Calculated properties

formula & space group & functional & remark & ΔH$_f$ [eV per atom] \\
\hline
Nb$_4$CoP & P4/mcc & DFT-PBE & - & -0.44 \\
Cr$_3$Mn$_3$Zn$_2$C$_2$ & P4mm & DFT-PBEsol & doubtful & 0.04 \\